{"compound": "tetragonal Ti3Pd2 intermetallic", "space_group": "I4/mmm", "method": "PBEsol", "remark": "without LO-TO splitting", "maximum zone-center phonon frequency (no LO-TO splitting) [cm-1]": 264}
{"compound": "tetragonal Ca2ZnNSb", "space_group": "P4/mmm", "method": "HSE12", "remark": "without LO-TO splitting", "maximum zone-center phonon frequency (no LO-TO splitting) [cm-1]": 490}
{"compound": "tetragonal neodymium copper germanide NdCu2Ge2", "space_group": "I4/mmm", "method": "PBEsol", "remark": "without LO-TO splitting", "maximum zone-center phonon frequency (no LO-TO splitting) [cm-1]": 243}
{"compound": "layered hexagonal MgMoN2", "method": "HSE06", "remark": "without LO-TO splitting", "maximum zone-center phonon frequency (no LO-TO splitting) [cm-1]": 820}
{"compound": "orthorhombic SrMg2Si2O7", "space_group": "Imm2", "method": "MACE-MPA-0 (machine-learned potential)", "remark": "without LO-TO splitting", "maximum zone-center phonon frequency (no LO-TO splitting) [cm-1]": 832}
{"compound": "ZrCuAg", "space_group": "P4/nmm", "method": "EAM (force field)", "remark": "without LO-TO splitting", "maximum zone-center phonon frequency (no LO-TO splitting) [cm-1]": 216}
{"compound": "ScInO3", "space_group": "R-3", "method": "PBEsol", "remark": "without LO-TO splitting", "maximum zone-center phonon frequency (no LO-TO splitting) [cm-1]": 616}
{"compound": "orthorhombic CaZr2SeO8", "space_group": "Cmmm", "system": "on the lattice of CaZr2TeO8", "method": "MACE-MPA-0 (machine-learned potential)", "remark": "without LO-TO splitting", "maximum zone-center phonon frequency (no LO-TO splitting) [cm-1]": 670}
{"compound": "trigonal InAuNiSn intermetallic", "space_group": "P3m1", "method": "MACE-MPA-0 (machine-learned potential)", "remark": "without LO-TO splitting", "maximum zone-center phonon frequency (no LO-TO splitting) [cm-1]": 196}
{"compound": "Hf2AlC MAX phase", "space_group": "P63/mmc", "system": "on the lattice of Hf2GaC", "method": "PBEsol", "remark": "without LO-TO splitting", "maximum zone-center phonon frequency (no LO-TO splitting) [cm-1]": 617}
{"compound": "hexagonal molybdenum tantalum selenide MoTaSe4", "space_group": "P-6m2", "system": "on the lattice of MoVSe4", "method": "rVV10", "remark": "without LO-TO splitting", "maximum zone-center phonon frequency (no LO-TO splitting) [cm-1]": 325}
{"compound": "ferroelectric LiTaO3", "space_group": "R3c", "system": "+3% uniaxial strain along [0001]", "method": "PET-OMat-S (machine-learned potential)", "remark": "without LO-TO splitting", "maximum zone-center phonon frequency (no LO-TO splitting) [cm-1]": 874}